First-principles data

Within r2SCAN+rVV10, TiCl4 adsorbed on chlorinated α-Al2O3(0001), with 5.1 terminal Cl and 5.1 bridging OH per nm² (coverage 0.73 per nm², intact) is found to have a total Bader charge summed over the adsorbate atoms, net of nuclear charge of 0.00 e and an adsorption-induced change in vacuum level, ΔE_vac of 0.00 eV. wurtzite GaN with Lu on 16.7% of the cation sites ((0001) film at +3% biaxial strain, one quasi-random Ga40Lu8N48 cell, single domain) was studied in DFT (PBEsol) (remark: not checked against measurements), where its 33 component of the piezoelectric stress tensor e equals 1.91 C/m2, its 31 component of the piezoelectric stress tensor e equals -0.32 C/m2, its 15 component of the piezoelectric stress tensor e equals -0.13 C/m2 and its e31,eff of a substrate-clamped thin film equals -1.12 C/m2. An O vacancy (charge 0; 1.4 Å into the amorphous SiO2 from the interface; nearest its centre are Si at 1.3 Å, Si at 1.4 Å and O at 2.4 Å) in a stack of SiO2-covered Si(001) was studied in PBEsol on HSE06 geometries (remark: atoms' shifts narrowly missed their lab check; one small model of the interface), where its defect-induced initial-state ΔEB(O 1s) for one atom at a distance of 3.2 Å from the defect center equals 0.03 eV, its defect-induced initial-state ΔEB(Si 2p) for one atom at a distance of 3.4 Å from the defect center equals -0.09 eV, its initial-state O 1s core-level shift (CLS) in binding energy due to the defect for a single atom at 3.5 Å from its centre (lower in value of 2 inequivalent sites there) equals -0.01 eV, its defect-induced O 1s XPS binding energy shift in the initial-state approximation for the one atom of the higher-valued of 2 types located 3.5 Å from the center of the defect equals 0.05 eV, its defect-induced initial-state ΔEB(Si 2p) for one atom at a distance of 3.6 Å from the defect center equals -0.05 eV and its defect-induced initial-state ΔEB(O 1s) for one atom at a distance of 3.7 Å from the defect center equals -0.07 eV. wet-chemical scission of the gallium silicate model compound Ga(OH)2(H2O)–OSi(OH)3 at its Ga–O linkage by HF combined with H3O⁺ in aqueous medium (1 M pre-complexed etchant, +3 explicit H2O, new metal-ligand bond forms first) was studied in ωB97M-V/SMD//B3LYP-D4 (remark: this method missed its lab check; includes the metal's uptake of water; the metal may hold too few waters; forms with a further bridge, which can be much lower, were left out), where its electronic energy of the pre-reaction complex with respect to the separated reactants equals -97.3 kJ mol⁻¹, its electronic energy of the first transition state (Ga–F bond formation with hydrogen transfer) with respect to the isolated reactants equals -91.5 kJ mol⁻¹, its first-intermediate electronic energy (after the metal binds a new group other than water, before bond cleavage) referenced to the reactants at infinite separation equals -152.1 kJ mol⁻¹, its relative electronic energy of TS2 (H transfer, separated reactants as zero) equals -99.8 kJ mol⁻¹, its electronic energy of the second intermediate (bond intact, new non-water ligand on the metal) relative to separated reactants equals -108.6 kJ mol⁻¹ and its ΔE(TS3, Ga–O cleavage) relative to isolated reactants equals -100.4 kJ mol⁻¹. Within rev-vdW-DF2//r2SCAN+rVV10, the reaction O-ZnEt* + H2O → O-Zn(OH)* + C2H6 (co-reactant's ligand exchange; following O-H* + ZnEt2 → O-ZnEt* + C2H6; the grafted Zn is bonded to one O and two OH of the surface) on hydroxylated (010) surface of β-Ga2O3 with terminal and bridging OH densities of 5.8 and 5.8 nm⁻², respectively (slab model with a 1.37 nm² lateral cell) (remark: r2SCAN+rVV10 missed its lab check on barriers; the barrier may be largely the molecule's release from another site) is found to have an Ea from the adsorbed state of 0.66 eV, an ETS relative to separated reactants of -0.08 eV and an Eb,rev referenced to the adsorbed products of 1.06 eV. Vac(O)-Vac(O) in c-indium sesquioxide (μ_tot(q = +3) = 1 μB, μ_tot(q = +2) = 0 μB, q = +3 in a metastable atomic configuration) was studied in r2SCAN meta-GGA (remark: one charge is never the lowest (negative U); the pair isn't bound at some charges; such energies were too low in their lab check), where its vertical luminescence energy for conduction-band electron capture, initial defect charge +3 equals 0.60 eV. Within rev-vdW-DF2, α-quartz silicon(IV) oxide in P3_221 (remark: not checked against measurements) is found to have a harmonic formation enthalpy at 298 K relative to solid Si and gaseous O2 at 1 bar of -2.857 eV per atom. Within rev-vdW-DF2//r2SCAN+rVV10, S/Mo(100) with 2.5 S atoms nm⁻² adsorbed on the originally clean surface (periodic surface cell, 0.79 nm² in area) (remark: r2SCAN+rVV10 missed its lab check on level shifts; r2SCAN+rVV10's magnetism here may be an artefact) is found to have a vacuum level relative to the Fermi level of 4.29 eV and a work function change relative to the unmodified surface of -0.07 eV. Within r2SCAN meta-GGA, the fcc Al(111)–C11b MoSi2(110) contact (stack order bottom → top, 7:3 coincidence-lattice match, strained by at most 2.5%, twist angle 19° between consecutive crystals' close-packed rows) (remark: an idealized interface) is found to have an Al–MoSi2 interlayer spacing (Al bottom, MoSi2 top) of 2.33 Å, a shortest interfacial Al–Si bond length, lower Al to upper MoSi2 of 2.57 Å and a shortest interfacial Al–Mo bond length, lower Al to upper MoSi2 of 2.63 Å. Within rev-vdW-DF2//r2SCAN+rVV10, the reaction Hf(NEtMe)4 → C12H31HfN4* + H* (by C-H scission; Hf(NEtMe)4 = tetrakis(ethylmethylamido)hafnium) at a full inhibitor layer of acetic acid (bound by AcOH → C2H3O2* + ½ H2; 6.7 per nm²), less one molecule per cell, on bare Cu(111) (1.48 nm² cell) (remark: not checked against measurements; an unconfirmed saddle; the inhibitors move aside, over an unknown barrier) is found to have an ETS relative to the separated reactants of 0.95 eV, an activation barrier relative to the adsorbed state of 1.57 eV and a ΔETS = ETS(with inhibitor) − ETS(without inhibitor), best site on each surface of 1.71 eV. A suspended (111)-oriented film, 1.76 nm in thickness, of cubic Rh (metallic rhodium) in Fm-3m (8 atomic planes, ordered array of 8 O adatoms per nm² on the upper surface, at 300 K, current flow in the [10-1] direction) was studied in PBEsol on rescaled r2SCAN geometries (remark: not checked against measurements; functionals differ widely on its moments), where its width-normalised Sharvin conductance GSh/W equals 34.7 G₀/nm, its ballistic conductance per unit cross-sectional area equals 1.54 ×10¹⁵ S/m², its ballistic conductance per unit area relative to bulk equals 0.663 and its σ/σ_bulk (same constant τ) equals 0.446. substitutional hydrogen on an oxygen site, H_O, in amorphous indium gallium zinc oxide (In:Ga:Zn = 3:2:1) (23 potential electron traps sampled, Fermi level at the conduction band bottom) was studied in HISS (remark: a learned potential made the glass; not checked against measurements), where its proportion of sites with equilibrium charge state +1 equals 100 %.